r2SCAN predicts that rhombohedral GaHf2N [R-3m, No. 166] has a volume per atom of 15.3 Å^3/atom.